Simulation summary

formula & system & theory & remark & result \\
\hline
Ru(0001) + 1/4 ML O (hcp hollows, 2×2) & band of the symmetric C-H stretch of CH2 bonded to C and Zn (mixed with the C-H stretch of CH3 bonded to C; one mode per cell) at the reacting site after the step ZnEt2 → ZnEt* + Et*, simulation cell of 1.0 nm² & PBEsol & the product may have lower forms & average bond length for the stretching mode 1.105 Å \\
bare (110)-oriented Mo & band of the C-H stretch of CH bonded to two C and Mo (2 modes per cell) at the reacting site after the step C5H5* → C5H4* + H* (earlier: Cp is adsorbed alone), simulation cell of 1.1 nm² & PBEsol & the product may have lower forms & average bond length for the stretching mode 1.094 Å \\
amorphous SiO2 with 4.1 OH per nm² & band of the symmetric C-H stretch of CH3 bonded to C (mixed with the antisymmetric C-H stretch of CH2 bonded to C and N; one mode per cell) at the reacting site after the step (O)2Hf(NEtMe)2* + H2O → (O)2Hf(NEtMe)(OH)* + HNEtMe (earlier: Hf(NEtMe)4 binds at O-H and loses NEtMe as HNEtMe, then the grafted group loses NEtMe as HNEtMe to another O-H), 1.5 nm² cell & PBEsol & one small patch, and a learned potential made the glass; the product may have lower forms & average bond length for the stretching mode 1.103 Å \\
β-Si3N4(10-10) with 4.5 NH2 and 4.5 NH per nm² & band of the antisymmetric N-H stretch of hydrogen-bonded NH2 bonded to Si (6 modes per cell) at the reacting site before the step N-H* + HfCl4 → N-HfCl3* + HCl, 1.3 nm² cell & rev-vdW-DF2 & - & average bond length for the stretching mode 1.025 Å \\
H$_2$S/zb-ZnS(110) (one molecule per top-layer Zn, 1/3 dissociated into SH and H) & band of the less bonded S-H stretch of hydrogen-bonded SH2 bonded to Zn (one mode per cell), simulation cell of 1.2 nm² & rev-vdW-DF2 & - & average bond length for the stretching mode 1.378 Å \\
fully OH-covered Si-face 4H-SiC(0001) surface (one OH on each surface Si) & band of the Si-O stretch of OH bonded to Si (mixed with the rock of CH3 bonded to Si; 2 modes per cell) at the reacting site after the step O-H* + SiMe3(NMe2) → O-SiMe3* + HNMe2, simulation cell of 1.0 nm² & r2SCAN+rVV10 & an idealized termination; the product may have lower forms & average bond length for the stretching mode 1.650 Å; axial component of the bond's Cartesian interatomic force constant 24.0 eV/Å²; band composition (share of the assigned motion) 55 % \\
Si0.5Ge0.5(100)-(2×1), with one H on each dimer atom & band of the C-C stretch of CH3 bonded to C (mixed with the N-C stretch of CH2 bonded to C and N; the lower in wavenumber of 2 such; 2 modes per cell) at the reacting site after the step Si-H* + Hf(NEtMe)4 → Si-Hf(NEtMe)3* + HNEtMe, 1.2 nm² cell & rev-vdW-DF2 & one random arrangement of the alloy; the product may have lower forms & average bond length for the stretching mode 1.531 Å \\
otherwise H-passivated (110) surface of Si & band of the Si-H stretch of SiH bonded to Ge and two Si (one mode per cell) at the reacting site after the step SiHCl3(g) → SiHCl2* + Cl* (at two bonded surface atoms (bare Ge and bare Ge)), simulation cell of 1.3 nm² & rev-vdW-DF2 & the product may have lower forms & average bond length for the stretching mode 1.502 Å \\
bare (110)-oriented W & band of the C-O stretch of CO bonded to Mo (the 3rd highest in wavenumber of 3 such; one mode per cell) at the reacting site after the step Mo(CO)6 → Mo(CO)5* + CO*, simulation cell of 1.1 nm² & rev-vdW-DF2 & the product may have lower forms & average bond length for the stretching mode 1.158 Å \\
OH-covered monoclinic HfO$_2$($\bar{1}$11) (2.3 terminal OH nm⁻², 2.3 bridging OH nm⁻²) & band of the Hf-O stretch of O bonded to Hf and Mo (mixed with the Hf-O stretch of OH bonded to three Hf; the lower in wavenumber of 2 such; one mode per cell) at the reacting site after the step O-H* + O-MoO2Cl* → (O)2MoO2* + HCl (earlier: MoO2Cl2 binds at O-H and loses Cl as HCl), simulation cell of 1.3 nm² & PBEsol & other bonds also changed, which the equation doesn't show; the product may have lower forms & average bond length for the stretching mode 2.115 Å \\
bare InAs(110) & band of the antisymmetric N-C stretch of CH3 bonded to N (one mode per cell) at the reacting site after the step SiMe3(NMe2) → SiMe3* + NMe2*, simulation cell of 1.6 nm² & r2SCAN+rVV10 & the product may have lower forms & average bond length for the stretching mode 1.445 Å; axial component of the bond's Cartesian interatomic force constant 20.9 eV/Å² \\
bare (111)-oriented Rh & band of the Rh-O stretch of O bonded to Mo and Rh (2 modes per cell) at the reacting site before the step MoO2Cl* → MoO2* + Cl* (earlier: MoO2Cl2 dissociates at its bond to Cl), simulation cell of 1.0 nm² & PBEsol & - & average bond length for the stretching mode 2.079 Å \\
hydroxylated α-Al$_2$O$_3$(0001) with a bridging OH density of 15.3 nm⁻² & band of the antisymmetric Mo-F stretch of F bonded to Mo (mixed with the bend of OH bonded to two Al; the higher in wavenumber of 2 such; 2 modes per cell) at the reacting site after the step O-H* + MoF6 → O-MoF5* + HF, simulation cell of 1.4 nm² & r2SCAN+rVV10 & the product may have lower forms & average bond length for the stretching mode 1.877 Å; axial component of the bond's Cartesian interatomic force constant 19.4 eV/Å² \\
otherwise H-covered Si0.25Ge0.75(001)-2×1 & band of the symmetric Si-B stretch of BH2 bonded to two Si (one mode per cell) at the reacting site after the step B2H6(g) → BH3* + BH3(g) (at the two atoms of one dimer (bare Si and bare Si)), 2.5 nm² cell & r2SCAN+rVV10 & the product may have lower forms & average bond length for the stretching mode 2.059 Å; axial component of the bond's Cartesian interatomic force constant 7.6 eV/Å² \\
amorphous InGaZnO$_4$ with a surface OH density of 6.9 nm⁻² & band of the symmetric Zn-O stretch of OH bonded to two Zn (one mode per cell) at the reacting site after the step O-H* + O-AlCl2* → (O)2AlCl* + HCl (earlier: AlCl3 monomer binds at O-H and loses Cl as HCl), simulation cell of 1.2 nm² & PBEsol & one small patch, and a learned potential made the glass; other bonds also changed, which the equation doesn't show; the product may have lower forms & average bond length for the stretching mode 1.975 Å \\
bare (111)-oriented Ir & band of the C-C stretch of CH3 bonded to C (2 modes per cell) at the reacting site before the step ZnEt* → Zn* + Et* (earlier: ZnEt2 dissociates at its bond to Et), simulation cell of 1.0 nm² & rev-vdW-DF2 & - & average bond length for the stretching mode 1.523 Å \\